reaction NiCp2* + H* → Ni(Cp)* + CpH* on Ni-terminated δ-Ni2Si(100) (axes b < a < c); r2SCAN+rVV10//rev-vdW-DF2 (remark: the same calculation in rev-vdW-DF2 missed its lab check; the path may rise further; only an estimate, as no saddle converged); activation barrier from the separately adsorbed reactants 1.03 eV
Ge–H bond cleavage in the germanium cluster model Ge(GeH3)3-H by HF2⁻ in aqueous solution, adduct-free direct pathway, 1 M etchant, 3 added explicit waters; PBE0-D3(BJ)/SMD//B3LYP-D4 (remark: this method missed its lab check; ωB97M-V's barriers for Ge and SiGe are far above those from measured etch rates); Gibbs energy barrier at 25 °C (largest rise from the reactants or any minimum reached first) 136.9 kJ/mol; log10 of the Eyring rate per bond in s⁻¹ (25 °C, 1 mol/L of etchant) -11.2
the gas-phase reaction Pt(MeCp)(CH3)3 → Pt(CH3)3 + MeCp; ωB97M(2)//PBE0-D3(BJ) (remark: not checked against measurements; far from the other functionals); reaction enthalpy at 298 K 341.9 kJ/mol
amorphous SiO2 surface bearing 4.1 OH groups per nm², reaction [CHO2]* + HfCp(NMe2)3 → NMe2* + [CHO2]Hf(C5H5)(NMe2)2 (HfCp(NMe2)3 = (cyclopentadienyl)tris(dimethylamido)hafnium) at a full inhibitor layer of HCOOH (bound by HCOOH + OH* → CHO2* + H2O; 4.1 per nm²), less one molecule per cell,, surface cell area 1.45 nm²; optB88-vdW//r2SCAN+rVV10 (remark: not checked against measurements; one patch of a glass that a learned potential made; the slab has a lower form); reaction energy (from the separated reactants to the adsorbed products) -1.01 eV
reaction BF3(NH3)(g) → BF3(g) + NH3(g); PBE0-D3(BJ)//ωB97X-D3(BJ) (remark: not checked against measurements); bond dissociation energy at 0 K 0.87 eV
Ni + Nb system (two neutral atoms in free space), lowest electronic state found, unrestricted calculation; scalar-relativistic r2SCAN; expectation value of S² (0.6 Å apart) 8.76; expectation value of S² (0.7 Å apart) 3.77; expectation value of S² (0.8 Å apart) 3.77; expectation value of S² (0.9 Å apart) 3.79; expectation value of S² (1 Å apart) 3.84; expectation value of S² (1.1 Å apart) 3.82
amorphous In-Ga-Zn oxide (In:Ga:Zn = 1:4:1), O atom (neighbours Ga at 1.82 Å (which has 4 O), Zn at 1.90 Å (4 O), Ga at 1.92 Å (3 O); 3.29 Å from the defect) at an O vacancy holding one H (charge -1; as H on metal; the missing O was bonded to 1 In and 2 Ga; nearest metals Ga at 1.7 Å, In at 1.8 Å, Ga at 2.3 Å, Ga at 3.2 Å and Ga at 3.3 Å); LAK on r2SCAN geometries (remark: such values missed their lab check; a learned potential made the glass; metals trap two of the electrons, and in HSE06 such forms are almost never as stable as charge +1); quadrupole coupling C_Q of ¹⁷O 4.32 MHz; field-gradient asymmetry η 0.17
an extra Mo atom in amorphous Zr2Al2O7, Fermi level at mid-gap; r2SCAN meta-GGA (remark: not checked against measurements; a learned potential made the glass); most stable charge state 3 e
fluorinated (-111)-oriented slab of monoclinic ZrO2 with 18.0 × 10¹⁴ fluorine atoms per cm², ligand transfer F* + SiCl2(CH3)2 → Cl* + SiFCl(CH3)2, which hands Cl to a top Zr atom (originally bonded to 5 F and 3 O), 1.33 nm² supercell; transition-state theory on RPBE//r2SCAN+rVV10 (remark: r2SCAN+rVV10 missed its lab check on barriers; the products lie above the transition state; the starting site has a lower form; the surface is metastable, as it has a lower form); log10 of the rate of crossing the barrier in s⁻¹ (from the gas at 1 Torr, per free site, 150 °C) -21.2; log10 of the rate of crossing the barrier in s⁻¹ (from the gas at 1 Torr, per free site, 250 °C) -17.1; log10 of the rate of crossing the barrier in s⁻¹ (from the gas at 1 Torr, per free site, 350 °C) -14.3
dissociative electron capture by gaseous WF(NH2) to form the WF⁻ anion and neutral NH2; r2SCAN-D4//ωB97X-D3(BJ) (remark: not checked against measurements; a ground state's spin is unsure); thermochemical threshold energy at 0 K 3.04 eV
the gas-phase dissociative electron attachment e⁻ + AlCl(NH3) → Al(NH3) + Cl⁻; ωB97M-V//ωB97X-D3(BJ) (remark: not checked against measurements; a structure keeps a stray imaginary mode); thermochemical threshold energy at 0 K 1.68 eV
gaseous SiH2MeCl, name: chloro(methyl)silane; ωB97M-V//ωB97X-D3(BJ); Cl 3p share of the orbital emptied by vertical ionization 53 %; C 2p share of the orbital emptied by vertical ionization 25 %; H 1s share of the orbital emptied by vertical ionization 13 %; Si 3p share of the orbital emptied by vertical ionization 5 %; root-mean-square radius of the orbital emptied by vertical ionization 1.9 Å